Computed values

r2SCAN+rVV10 gives an unsupported 6-cation-layer ZrO$_{2}$ (101) slab cleaved from the tetragonal P42/nmc phase (indexing cell: 3.6 × 3.6 × 5.2 Å, surfaces: bare, defects per 45 Å² cell: 2 Sc_Zr and 1 V_O, dopant position: outermost cation layer) (remark: not checked against measurements) a Sc solution energy with bixbyite Sc$_{2}$O$_{3}$ as source and monoclinic ZrO$_{2}$ as sink of 0.009 eV per Sc and a Δ(E$_{vac}$,near − E$_{vac}$,far) on doping (faces near to and far from the dopants) of -0.21 eV.
PBEsol on HSE06 geometries predicts that a F$_{\mathrm{O}}$-F$_{\mathrm{O}}$ pair in ferroelectric orthorhombic hafnia (charge -1, spin 1/2, on the O site with 3 Hf at a mean 2.10 Å and the O site with 4 Hf at a mean 2.18 Å, about C1 symmetry, nucleus: Hf with 7 O at 2.03 to 2.27 Å, 5.87 Å from the atom with the most spin) (remark: hardly checked against measurements for such a metal; this charge is never the stable one; the electron may be partly the host's own; the orbital term is left out, and may be large; the isotropic part lacks core polarization) has an isotropic hyperfine coupling constant of ¹⁷⁷Hf of 10.3 MHz and a ¹⁷⁷Hf dipolar HFC A$_{dip}$ (A∥ = A$_{iso}$ + 2A_dip) of 0.36 MHz.
r2SCAN ΔSCF gives an O atom (of a hydroxyl; neighbours Ga at 1.96 Å (which has 4 O), Zn at 2.07 Å (4 O), Ga at 2.09 Å (4 O); H at 0.980 Å; 0.98 Å from the defect) at interstitial H (charge -1; as a hydroxyl; nearest metals Ga at 2.3 Å, Ga at 2.6 Å, Zn at 2.6 Å, Ga at 2.7 Å and In at 2.9 Å) in amorphous In-Ga-Zn-O (In:Ga:Zn = 3:2:1) (remark: a learned potential made the glass; it may ionize in a larger cell; metals trap two of the electrons, and in HSE06 such forms are almost never as stable as charge +1; without the cell's charged background, about 0.2 eV higher per unit of positive charge) an O 1s core-level shift (CLS) from the mean O binding energy in the pristine film of 2.40 eV.
HISS predicts that extra O atom at an interstitial site near the amorphous HfO$_{2}$/amorphous InGa$_{3}$Zn$_{2}$O$_{8}$ interface (2.5 Å into the amorphous HfO2 from interface 1, bonded to 2 Hf + 1 O at charge +2, bonded to 3 Hf + 1 Zn at charge -2, Fermi level at the VBM of amorphous InGa3Zn2O8, against O2 molecules) (remark: one site in one model; the defect moves or rebonds away from this site; not checked against measurements) has a ΔH$_{f}$ (q = +1) of -0.60 eV, a ΔH$_{f}$ (q = 0) of 0.88 eV and a ΔH$_{f}$ (q = -1) of 4.35 eV.
r2SCAN-D4/SMD//B3LYP-D4 predicts that the hydrolytic scission of the Si–N linkage of Si(OSiH$_{3}$)(NH$_{2}$)$_{2}$-NHSiH$_{3}$, a molecular model of silicon oxynitride, facilitated by NH$_{3}$ in aqueous medium (3 additional explicit H₂O, etchant at 1 mol L⁻¹, associative reaction path) (remark: this method missed its lab check; in ωB97M-V/SMD it lies below a neighboring minimum, so is no barrier from that side) has a relative free energy of the second transition structure (H transfer) at 25 °C, with the sum of the isolated reactants set to zero of 31.6 kJ mol⁻¹, a ΔG(TS3, H transfer) vs. separated reactants at 25 °C of 27.4 kJ mol⁻¹ and a Gibbs energy change from the isolated reactants to the fifth transition state (H transfer) at 25 °C of 23.6 kJ mol⁻¹.
HSE06 on r2SCAN geometries predicts that the recoil ejection of SiO from the surface of Si$_{0.5}$Ge$_{0.5}$(100)-(2×1) with one H per dimer atom plus 6.5 additional O per nm² (kick along the outward normal to the group SiO as a whole with ligands that it shared with its neighbours, which has 2 Si-Si, 1 Si-Ge and 1 O-Si bonds to the surface and whose Si lies 3.56 Å below the highest atom, 1.22 nm² cell at 0 K) (remark: not checked against measurements) has a neutral SiO removal energy at frozen geometry of 7.95 eV.
HSE06+D3(BJ) predicts that an S vacancy with added H near the interface of amorphous Al2O3 on monolayer MoS2 (1.5 Å into the monolayer MoS2 from interface 1) (remark: one site in one model; not checked against measurements) has a binding energy (positive if bound) relative to interstitial H 1.0 Å into the amorphous Al2O3 (Fermi level at mid-gap of monolayer MoS2) of -0.69 eV and a binding energy (positive if bound) relative to interstitial H 1.0 Å into the amorphous Al2O3 (Fermi level at the CBM of monolayer MoS2) of 0.33 eV.
HISS predicts that a Si dangling bond (backed by two Si and one Ge) near the interface of HfO2/SiO2 on Si0.5Ge0.5(001) strained to Si (0.5 Å into the Si0.5Ge0.5 from interface 1, the upper (001) face of Si0.5Ge0.5 against SiO2, total charge +1, reaction: Si-H → bare Si + H in a nearby bond) (remark: one path at one site in one model; the products have a lower arrangement; a carrier stays in the bands, so the reacting atoms have another charge; the same calculation in HSE06 missed its lab check) has a reverse activation energy of 0.74 eV and an E$_{FS}$ − E$_{IS}$ of 2.05 eV.
rev-vdW-DF2 gives the band of the bend of OH bonded to two Al (the highest in wavenumber of 4 such; one mode per cell) at the reacting site before the step Ru(chd)(CO)3 → Ru(chd)(CO)2* + CO (chd = 1,3-cyclohexadiene) on surface-hydroxylated α-Al$_{2}$O$_{3}$(0001) with bridge-bonded OH at an areal density of 15.3 nm⁻² (cell area 1.4 nm²) (remark: such values missed their lab check in r2SCAN+rVV10) a ν̃_harm of 961 cm-1.
DFT (r2SCAN) gives a Ga atom (bonded to 4 O; to 5 O without the defect; 2.81 Å from the defect) at interstitial H (charge -1; as H on metal; nearest metals Ga at 1.5 Å, Ga at 2.6 Å, Ga at 2.8 Å, Ga at 3.4 Å and Zn at 3.4 Å) in amorphous In-Ga-Zn-O (In:Ga:Zn = 1:2:1) (remark: not checked against measurements; a learned potential made the glass; usually not the lowest form at this charge; includes a lasting rearrangement of the glass; without the cell's charged background, about 0.2 eV higher per unit of positive charge; with the core hole its sign may differ) a Ga 1s BE shift (initial state only) vs. mean Ga BE of the defect-free film of 0.23 eV and a defect-induced initial-state shift in the Ga 1s binding energy of the same atom of 0.31 eV.
DFT (r2SCAN) gives a Ga atom (bonded to 5 O; to 4 O without the defect; 3.10 Å from the defect) at an O vacancy with one H 2.9 Å away (charge -1; as H on metal; the missing O was bonded to 3 Ga; the metals nearest to the vacant site are Ga at 1.6 Å, Ga at 1.6 Å, Ga at 2.1 Å, Ga at 3.4 Å and Ga at 3.4 Å) in a-GaZnO (Ga:Zn = 5:1) (remark: not checked against measurements; a learned potential made the glass; metals trap two of the electrons; without the cell's charged background, about 0.2 eV higher per unit of positive charge; with the core hole its sign may differ) a Ga 1s BE shift (initial state only) vs. mean Ga BE of the defect-free film of -0.31 eV and a defect-induced initial-state shift in the Ga 1s binding energy of the same atom of -0.03 eV.
PBEsol on r2SCAN+rVV10 geometries gives a free-standing (001) film of 6 cation layers cut from polar orthorhombic (Pca21) ZrO2 (polar axis c, 1×2 cell, with 2 × (OH⁻ added on the positive face and H⁺ added on the negative face), doped with 1 N for O and 1 F for O per 53 Å² cell, dopants in the outermost cation layer at the polarization's positive face) (remark: the same calculation in r2SCAN+rVV10 missed its lab check; includes a lasting rearrangement of the host) an E$_{seg}$ relative to the film center (negative favors segregation) of -1.354 eV per N.
HSE06 on r2SCAN geometries predicts that an O atom (bonded to 2 In and 1 Zn; 3.15 Å from the defect) at an O vacancy holding one H (charge -1; as H on metal; the missing O was bonded to 2 In and 2 Zn; nearest metals Zn at 1.7 Å, In at 1.9 Å, Zn at 2.2 Å, In at 2.4 Å and Zn at 3.3 Å) in amorphous In-Ga-Zn-O (In:Ga:Zn = 3:1:1) (remark: such values missed their lab check; a learned potential made the glass; it may ionize in a larger cell; metals trap two of the electrons, and in HSE06 such forms are almost never as stable as charge +1) has an electric quadrupole coupling constant C_Q of the O-17 nucleus of 4.76 MHz.
hybrid DFT (HSE06) gives C on S's site next to a vacancy of S in 2H-WS2 (space group P63/mmc) (2H polytype, at the measured lattice, charge -1, Cs but nearly C3v symmetry, local vibrational mode: the 2nd highest of 3, mainly a stretch of W-C) a ν$_{harm}$ of 774 cm-1.
one-shot HSE06 on r2SCAN+rVV10 orbitals and geometries gives a slab model of the orthorhombic Pca21 Hf$_{0.5}$Zr$_{0.5}$O$_{2}$ (111) surface (free-standing, 4 cation layers) (c as the polar axis, Hf layers alternating with Zr layers, 45 Å² surface cell with 4 H$_{2}$O added to each side and 1 H⁺ removed from the positive side and placed on the negative side) (remark: not checked against measurements; some molecules are loosely bound and turn easily; sensitive to the arrangement of H; the k-mesh can miss a band edge) an electron affinity (EA) on the face with positive polarisation charge of 1.49 eV.
ωB97M-V/SMD//B3LYP-D4 gives the aqueous cleavage of the Si-O bond of SiF2-O in the ring SiF2O(SiH2O)3 (a cluster model of SiO2) by H3PO4 (3 further explicit waters, etchant at 1 mol/L, associative path) (remark: this method missed its lab check; the change with temperature is unreliable) an effective activation Gibbs energy at 80 °C (maximum rise above the lowest preceding minimum, reactants included) of 70.5 kJ mol⁻¹, a lg(k/s⁻¹) per bond from Eyring theory at 80 °C and c(etchant) = 1 mol/L of 2.4, an effective activation Gibbs energy at 160 °C (maximum rise above the lowest preceding minimum, reactants included) of 89.8 kJ mol⁻¹ and a lg(k/s⁻¹) per bond from Eyring theory at 160 °C and c(etchant) = 1 mol/L of 2.1.